{"compound": "As vacancy with 2 added H near the interface of Al2O3 on Ga-terminated GaAs(001)", "system": "1.7 Å into the GaAs from interface 1, the upper cation-terminated (001) face of GaAs against Al2O3", "method": "r²SCAN", "remark": "one site in one model; includes a wider rearrangement of the stack; the same calculation in HSE06 missed its lab check", "thermodynamic charge-state transition energy (+1/0) from the valence band top of GaAs [eV]": 0.07, "thermodynamic charge-state transition energy (0/-1) from the valence band top of GaAs [eV]": 0.21}